Calculated properties

[r2SCAN+rVV10] C19H10ClNO4 [Cc, No. 9]: electron mass (at 4° from a) = 4.5 m_e, electron mass (along b) = 5.0 m_e, electron mass (at 4° from the normal to the ab plane) = 18 m_e
[r2SCAN+U] FeLiO6Se2 [I-42d, No. 122]: electron mass (along c) = 12 m_e